{"formula": "α-gallium nitride", "case": "F–B defect pair (F_N–B_Ga), charge 0, C3v symmetry, local vibrational mode: the 4th highest of 5, 2-fold degenerate, in a phonon gap", "xc": "r2SCAN meta-GGA", "share of the mode's kinetic energy (on an N 1.61 Å from the defect's B, the higher in share of 2 such)": 0.21, "share of the mode's kinetic energy (on an N 1.61 Å from the defect's B, the lower in share of 2 such)": 0.21, "share of the mode's kinetic energy (on an N 1.62 Å from the defect's B)": 0.20, "share of the mode's kinetic energy (on the defect's B)": 0.18, "share of the mode's kinetic energy (on the defect's F)": 0.03}
{"formula": "a Si dangling bond (backed by two Si and one O) near the interface of HfO2 on Si(001)", "case": "0.6 Å into the Si from interface 2, the lower (001) face of Si against HfO2, total charge 0, reaction: Si-H + H′2 → Si-H′ + HH′", "xc": "HISS + transition-state theory with a kT/h prefactor", "remark": "one path at one site in one model; the products have a lower arrangement; the same calculation in HSE06 missed its lab check", "log10 of the zero-point-corrected reverse rate per second (at 125 °C)": -5.8, "log10 of the zero-point-corrected reverse rate per second (at 400 °C)": 2.1}
{"formula": "gaseous SiHMeCl", "case": "name: chlorohydrido(methyl)silicon", "xc": "ωB97M-V//ωB97X-D3(BJ)", "change in the cation's energy on relaxing from the neutral's geometry [eV]": -1.06, "change in the anion's energy on relaxing from the neutral's geometry [eV]": -0.74}
{"formula": "amorphous HfO₂ with an initial OH coverage of 6.7 nm⁻², after substitution of 3.3 OH/nm² by Cl", "case": "periodic surface cell, 1.20 nm² in area", "xc": "rev-vdW-DF2//r2SCAN+rVV10", "remark": "a rebuilt layer, which a real surface needn't reach; one patch of a glass that a learned potential made", "shift of the vacuum level from the unmodified surface (against the potential deep in the slab) [eV]": 1.37}
{"formula": "H-terminated Si(111) with one H per top-layer Si atom", "case": "etch step (*Si)SiCl3 + Cl2(g) → *SiCl + SiCl4(g) (Cl2 breaking the last Si-Si back bond), periodic surface cell, 1.15 nm² in area", "xc": "r2SCAN+rVV10", "length of the new Si-Cl bond in the product [Å]": 2.09}
{"formula": "O diffusion along the Σ5 (210)[001] symmetric tilt grain boundary in bcc Mo", "xc": "RPBE", "remark": "the same calculation in r2SCAN missed its lab check; the saddle lies below the minimum in this method, so it's no true barrier", "activation energy in the easiest direction minus the bulk's [eV]": 0.83, "activation energy in the easiest direction minus the bulk's, plus the segregation energy [eV]": -1.69}
{"formula": "interstitially incorporated Al in amorphous La₂Si₂O₇", "case": "total charge +3, sample mean over the set of cells", "xc": "RPA on r2SCAN's orbitals", "remark": "not checked against measurements; a learned potential made the glass; a lower path may be missing; from 1 of 2 cells", "change from r2SCAN in the barrier to migrate 10 Å from its lowest site [eV]": 0.15}
{"formula": "Rh(CH₃C(O)CC(CH₃)O)(CO)₂* on Al–Rh-terminated RhAl(110)", "xc": "r2SCAN+rVV10//rev-vdW-DF2", "remark": "the same calculation in rev-vdW-DF2 missed its lab check", "formation energy (against Rh(s), CH4(g), H2O(g) and H2(g)) [eV]": 8.12}
{"formula": "amorphous TiO₂ surface with an OH density of 4.1 nm⁻²", "case": "reaction O-[C3H9Si]* + Ru(EtCp)2 → O-Ru(EtCp)* + [C3H9Si]EtCp (Ru(EtCp)2 = bis(ethylcyclopentadienyl)ruthenium) at a full inhibitor layer of (dimethylamino)trimethylsilane (bound by SiMe3(NMe2) + H* → SiC3H9* + C2H7N; 3.4 per nm²), 1.46 nm² of surface per supercell", "xc": "HSE06-D3(BJ)//r2SCAN+rVV10", "remark": "not checked against measurements; a higher saddle may lie on the way; one patch of a glass that a learned potential made", "transition-state energy (relative to the separated reactants) [eV]": 3.65, "activation barrier (from the adsorbed state) [eV]": 4.43}
{"formula": "bare Ru(0001)", "case": "reaction Ru(tmm)(CO)3 → Ru(tmm)(CO)2* + CO* (Ru(tmm)(CO)3 = tricarbonyl(trimethylenemethane)ruthenium) at a full inhibitor layer of ethanol (bound by EtOH → C2H5O* + ½ H2; 5.7 per nm²), 1.57 nm² cell", "xc": "r2SCAN+rVV10", "remark": "the inhibitors move aside, over an unknown barrier", "reacting Ru-C distance at the transition state (shorter of two) [Å]": 1.95, "reacting Ru-C distance at the transition state (longer of two) [Å]": 2.90, "reacting Ru-Ru distance at the transition state [Å]": 2.87}
{"formula": "gas-phase dissociative electron attachment e⁻ + HiPr-fmd → CH3CHNHCHNCH(CH3)2 + CH3⁻", "case": "parent molecule: N,N'-diisopropylformamidine", "xc": "r2SCAN-D4//ωB97X-D3(BJ)", "remark": "not checked against measurements", "thermochemical threshold energy at 0 K [eV]": 3.19}
{"formula": "low-density amorphous InGaZnO₄ (5.24 g/cm³)", "case": "Zn atom (bonded to 4 O at 1.93 to 2.08 Å), sample 5, generated by quenching, no defect introduced", "xc": "r2SCAN with semicore states", "remark": "such values missed their lab check; a learned potential made the glass", "quadrupole coupling C_Q of ⁶⁷Zn [MHz]": 21.0}
{"formula": "AlH₃ on the (0001) surface of cobalt", "xc": "r2SCAN+rVV10//rev-vdW-DF2", "remark": "the same calculation in rev-vdW-DF2 missed its lab check; some starts fell apart, so it may be short-lived", "adsorption energy (negative if bound) [eV]": -2.56, "formation energy (against Al(s) and H2(g)) [eV]": -1.01}
{"formula": "amorphous oxide with a metal composition of In:Ga:Zn = 1:1:4", "case": "O atom (bonded to 4 Zn; 3.08 Å from the defect) at interstitial H (charge +1; as a hydroxyl; nearest metals Zn at 2.3 Å, Ga at 2.4 Å, Ga at 2.7 Å, Zn at 2.8 Å and Zn at 3.2 Å)", "xc": "HSE06 on r2SCAN geometries", "remark": "such values missed their lab check; a learned potential made the glass; includes a lasting rearrangement of the glass", "quadrupole coupling C_Q of ¹⁷O [MHz]": -2.69}
{"formula": "LaAl₂", "sg": "No. 227", "case": "O at an interstitial site", "xc": "r2SCAN meta-GGA", "remark": "not checked against measurements", "formation energy relative to that of O's most stable site (extreme Al-rich limit, where a native defect costs no energy) [eV]": 0.00, "formation energy relative to that of O's most stable site (extreme La-rich limit, where a native defect costs no energy) [eV]": 0.00, "formation energy relative to that of O's most stable site (chemical potentials midway between their two extremes) [eV]": 0.00}
{"formula": "Si substituting for Co at the Σ11 (113)[1-10] symmetric tilt grain boundary in fluorite CoSi2", "case": "2.13 solute atoms per nm²", "xc": "LAK + Landauer transport", "remark": "the same calculation in r2SCAN missed its lab check on pure metals' clean boundaries; the solute hardly binds there; the solute's site lies off the boundary plane; may not be converged", "specific resistance added to the clean boundary's [fΩ m²]": 0.050, "specific resistance [fΩ m²]": 2.11, "mean electron reflection probability [%]": 62.7, "Landauer conductance per area [×10¹⁵ S/m²]": 0.2971}
{"formula": "gas-phase dissociation CuH(hfac)⁻ → Cu(hfac) + H⁻", "case": "hfac: hexafluoroacetylacetonato", "xc": "ωB97M-V//ωB97X-D3(BJ)", "remark": "not checked against measurements; the double hybrid and the other functionals disagree", "dissociation energy at 0 K [eV]": 3.87}
{"formula": "a shorted capacitor of tetragonal (P4mm) BaTiO3 (001) between Ir-ended IrAl(001) electrodes", "case": "17 cation planes thick, ending in TiO2, CsCl-type IrAl strained to fit the film, abrupt single-domain model", "xc": "PBEsol with a finer k-mesh on r2SCAN+rVV10 geometries", "remark": "the same calculation in HSE06 missed its lab check; the electrode is strained by up to 6.2%; carriers spilled into the film in r2SCAN+rVV10, so barriers and fields reflect a pinned band edge, not the interface", "electron barrier (interface that the polarization points away from) [eV]": 0.23, "electron barrier (interface that the polarization points toward) [eV]": -0.22, "hole barrier (interface that the polarization points away from) [eV]": 1.58, "hole barrier (interface that the polarization points toward) [eV]": 2.03}
{"formula": "inward S diffusion step at the NiSi(111) surface terminated by Ni and Si", "case": "axes b < a < c, 1.3 S atoms/nm², from its most stable site on the surface to that up to 2.15 Å deep", "xc": "BEEF-vdW on rescaled rev-vdW-DF2 geometries", "remark": "not checked against measurements; the saddle leads to a state with a displaced host atom", "overall barrier (without zero-point energy) [eV]": 4.33}
{"formula": "4H-silicon carbide", "case": "Mg at an interstitial site, each chemical potential set to the energy per atom of the pure element", "xc": "rev-vdW-DF2 with HSE06 band edges", "remark": "a lower state may be missing; not checked against measurements", "formation energy with Fermi level in mid gap [eV]": 5.28, "most stable charge with Fermi level in mid gap [e]": 2}
{"formula": "amorphous In-Ga-Zn oxide (In:Ga:Zn = 3:1:2)", "case": "O atom (of a hydroxyl; neighbours Zn at 1.94 Å (which has 4 O), Zn at 2.11 Å (4 O), In at 2.30 Å (6 O); H at 0.975 Å; 0.98 Å from the defect) at interstitial H (charge +1; as a hydroxyl; nearest metals Zn at 2.3 Å, Zn at 2.5 Å, Zn at 2.5 Å, In at 2.6 Å and In at 2.7 Å), 1 eV broadening, energy scale calibrated to ZnO's measured peak", "xc": "r2SCAN with half a core hole", "remark": "such values missed their lab check; a learned potential made the glass", "onset of the O K-edge absorption (where the cross-section reaches 0.25 Mb) [eV]": 533.91, "centroid of the O K-edge absorption (over 528 to 548 eV) [eV]": 539.87, "peak energy of the O K-edge absorption (1st of 3 peaks) [eV]": 535.8, "peak energy of the O K-edge absorption (2nd of 3 peaks) [eV]": 537.7, "peak energy of the O K-edge absorption (3rd of 3 peaks) [eV]": 539.2}
{"formula": "perovskite SrTiO3 with 1 La for Sr and 1 Li for Sr in 8 formula units", "case": "lowest arrangement found, stress-free, space group Amm2", "xc": "r2SCAN+rVV10", "remark": "not checked against measurements", "mean bond length of Sr [Å]": 2.714, "shortest bond of Sr [Å]": 2.473, "effective coordination number of Sr": 11.0, "largest displacement of Sr from its ideal site [Å]": 0.14, "mean bond length of Li [Å]": 2.195, "shortest bond of Li [Å]": 2.164}
{"formula": "alpha-quartz silica", "sg": "No. 154", "case": "Li–vacancy defect pair (Liᵢ–V_Si), charge -2, spin 1/2, about C1 symmetry, nucleus: Li with 4 O at 1.79 to 1.89 Å, part of the defect, 1.89 Å from the atom with the most spin", "xc": "HSE06 hybrid DFT", "remark": "HSE06, which gave the structure, may spread the hole too far", "isotropic ⁷Li hyperfine coupling a [MHz]": -4.71, "axial ⁷Li hyperfine coupling b (A∥ = a + 2b) [MHz]": 2.33, "quadrupole coupling eQVzz/h of ⁷Li [MHz]": -0.24, "field-gradient asymmetry η": 0.80, "net spin on the atom (in its Voronoi cell) [electrons]": -0.005, "net s spin on the atom (in its PAW sphere) [electrons]": -0.001}
{"formula": "an isolated pair of neutral O and Ni atoms", "case": "lowest electronic state found, relative to the separate atoms", "xc": "scalar-relativistic LDA", "remark": "not checked against measurements", "interaction energy (0.125 Å apart) [eV]": 10755.3, "interaction energy (0.15 Å apart) [eV]": 7763.0, "interaction energy (0.2 Å apart) [eV]": 4391.7, "interaction energy (0.25 Å apart) [eV]": 2716.8, "interaction energy (0.3 Å apart) [eV]": 1806.8, "interaction energy (0.35 Å apart) [eV]": 1258.7}
{"formula": "(100) HfF₄ surface", "case": "ligand transfer F* + Ga(NMe2)3 → NMe2* + GaF(NMe2)2, which hands NMe2 to a top Hf atom (originally bonded to 6 F), periodic surface cell, 1.52 nm² in area", "xc": "r2SCAN+rVV10", "remark": "not checked against measurements", "adsorption energy before reaction (negative if bound) [eV]": -2.77, "reaction energy (from the separated reactants to the separated products) [eV]": -0.05, "reaction energy (from the separated reactants to the adsorbed products, before desorption) [eV]": -2.20, "desorption energy of the gaseous product [eV]": 2.15}
{"formula": "Ru3 cluster adsorbed on clean InP(110)", "case": "lowest-energy configuration found, surface reaction allowed", "xc": "rev-vdW-DF2", "remark": "the same calculation in r2SCAN+rVV10 missed its lab check; an atom lies within the surface; it reacts with the surface, and a lower structure may well be missing", "binding energy per atom against isolated adatoms (positive if bound) [eV]": 1.26, "energy per atom relative to the bulk metal [eV]": 0.97, "binding energy per atom against free atoms (positive if bound) [eV]": 6.19}
{"formula": "a shorted capacitor of polar (Pca21) Hf0.5Zr0.5O2 (001) between Si-ended MoSi2(001) electrodes", "case": "8 cation planes thick, ordered alloy, tetragonal MoSi2 strained to fit the film, abrupt single-domain model, polarization counted from cubic fluorite, at the interface that the polarization points toward", "xc": "r2SCAN+rVV10", "remark": "not checked against measurements; the film reconstructed here", "areal density of contacts from the film's Hf to the electrode's Mo [per nm²]": 3.8, "shortest length of contacts from the film's Hf to the electrode's Mo [Å]": 3.74, "mean length of contacts from the film's Hf to the electrode's Mo [Å]": 3.83}
{"formula": "non-crystalline Ga-Zn oxide of metal composition Ga:Zn = 1:1", "case": "Ga atom (bonded to 4 O; 3.61 Å from the defect) at an O vacancy (charge 0; the missing O was bonded to 1 Ga and 3 Zn; nearest metals Ga at 1.6 Å, Zn at 1.8 Å, Zn at 2.5 Å, Zn at 2.7 Å and Ga at 3.6 Å)", "xc": "r2SCAN meta-GGA", "remark": "not checked against measurements; a learned potential made the glass; with the core hole its sign may differ", "initial-state Ga 1s binding-energy shift (relative to its element's mean in the defect-free film) [eV]": 0.09, "initial-state Ga 1s binding-energy shift (relative to the same atom without the defect) [eV]": 0.09}
{"formula": "polar o-HfO₂ with 9.38% of the cations replaced by Ti", "case": "σ = 0, single SQS configuration, Hf₂₉Ti₃O₆₄", "xc": "DFT-LDA", "mean static permittivity (at fixed strain)": 24.0, "static permittivity along the long axis a (at fixed strain)": 21.5, "static permittivity along b (at fixed strain)": 26.4, "static permittivity along the polar axis c (at fixed strain)": 24.1}
{"formula": "HfO₂/GaAs(110) stack", "case": "O atom (bonded to 3 Hf at 2.03 to 2.15 Å; 4.9 Å into the amorphous HfO2 from the interface) in a stack", "xc": "r2SCAN ΔSCF on HSE06 geometries", "remark": "atoms' shifts narrowly missed their lab check; one small model of the interface", "core-level O 1s binding-energy shift (relative to the mean line inside the amorphous HfO2) [eV]": -0.34}
{"formula": "F-modified W(110) (7.1 F nm⁻² added to the bare surface)", "case": "recoil ejection of F from the surface, primary knock-on atom F in the topmost position, 2 F–W bonds to the slab, directed along the normal toward vacuum, 0.85 nm² cell, 0 K", "xc": "PBEsol on r2SCAN geometries", "remark": "the same calculation in r2SCAN missed its lab check on differences between elements' cohesive energies", "frozen-atom removal energy (to take neutral F far away with every atom frozen) [eV]": 5.63}
{"formula": "corundum (alumina)", "case": "As at an interstitial site", "xc": "DD-RSH-CAM", "distance from the As atom to its nearest neighbour, O (charge +3) [Å]": 1.73, "distance from the As atom to its nearest neighbour, O (charge +1) [Å]": 1.89, "distance from the As atom to its nearest neighbour, O (charge -1) [Å]": 1.76}